First-principles data

| crystal | space group | system | theory | remark | result |
|---|---|---|---|---|---|
| fluorinated m-HfO2(-111) (18.3 F/nm²) | - | recoil ejection of F from the surface, kick along the outward normal to the F atom, which has 1 F-Hf bond to the surface and is outermost, 1.31 nm² cell at 0 K, one trajectory after a recoil of 7.656 eV | r2SCAN molecular dynamics | - | potential energy gain after 6.35 fs 1.63 eV; potential energy gain after 13.81 fs 3.50 eV; potential energy gain after 21.24 fs 4.60 eV; potential energy gain after 31.92 fs 5.53 eV; potential energy gain after 44.6 fs 6.03 eV; potential energy gain after 58.98 fs 6.33 eV |
| TiSi (titanium monosilicide) | Pnma, orthorhombic | Y substituting for Si | r2SCAN meta-GGA | not checked against measurements | solution energy of Y relative to bulk Y and bulk Si 4.75 eV |
| diamond cubic silicon | Fd-3m, cubic | complex of substitutional Zn and a Na interstitial defect, charge 0, spin 1/2, about Cs symmetry, nucleus: Si with 3 Si at 2.33 to 2.40 Å, 1 Zn at 2.45 Å and 1 Na at 2.73 Å, 4.02 Å from the atom with the most spin, mean of 2 alike | PBEsol on HSE06 geometries | probably depends on the cell's size | site spin magnetisation (Voronoi-cell integration) 0.025 electrons |
| TaB2 (tantalum diboride) | P6/mmm, hexagonal | Cd interstitial migration | optB86b-vdW on r2SCAN geometries | not checked against measurements | activation energy for migration within the (001) plane 2.64 eV; upper limit on the migration energy for diffusion in all three dimensions 4.61 eV; solution energy at the highest saddle point, relative to bulk Cd 13.71 eV; energy of the true interstitial relative to the lowest-energy configuration, in which it occupies a host site 2.35 eV; migration barrier for purely interstitial diffusion, without occupying a host lattice site 2.29 eV |
| cubic dysprosium(III) oxide | - | N substituting for O, with the pure elements as reservoirs | HSE06 hybrid DFT | the guest's 4f shell is frozen; not checked against measurements | formation energy E_f of the defect with charge +4 for a Fermi level at the top of the valence band -0.09 eV |
| amorphous In-Ga-Zn oxide (In:Ga:Zn = 5:1:3) | - | In atom (neighbours O at 2.15, 2.16, 2.16, 2.19 and 2.21 Å; nearest metal In at 3.25 Å; 4.23 Å from the defect) at an O vacancy holding one H (charge 0; as H on metal; the missing O was bonded to 2 In and 2 Zn; nearest metals Zn at 2.0 Å, In at 2.1 Å, In at 2.1 Å, Zn at 3.2 Å and Zn at 3.5 Å) | HSE06 on r2SCAN geometries | not checked against measurements; a learned potential made the glass; it may ionize in a larger cell; this method's Ga and In couplings were 30 to 70% too small in two measured radicals; the isotropic part lacks core polarization; this form is never the stable one in HSE06 | Fermi contact term for ¹¹⁵In 47.8 MHz; ¹¹⁵In HFCC (smallest-magnitude principal component) 47.5 MHz; ¹¹⁵In A-tensor principal value (middle by absolute value) 47.7 MHz; principal hyperfine parameter A_ii of ¹¹⁵In (largest in magnitude) 48.1 MHz |
| substrate-free film of 10 cation planes cut parallel to (110) from a halite-type GaN crystal (Fm-3m) | - | 2×2 cell, with 3 H2O taken up on each face per 50 Å² cell | LDA on r2SCAN+rVV10 geometries | not checked against measurements | parent-phase energy above bulk wurtzite (P63mc) 872.5 meV per cation |
| O/Ir(111) at θ = 1/4 ML, fcc hollow sites, (2×2) | - | band of the antisymmetric Ru-C stretch of CH bonded to two C and Ru (mixed with the skeletal bend at Ru bonded to 10 C; skeletal bend at C bonded to three C and Ru; the higher in wavenumber of 2 such; one mode per cell) at the reacting site after the step Ru(EtCp)2 → C14H17Ru* + H* (Ru(EtCp)2 dissociates at a C-H bond of an ethyl's CH3), 1.0 nm² cell | r2SCAN+rVV10 | not checked against measurements; the product may have lower forms | I_IR per cell (E ⊥ surface) 1.3 km/mol |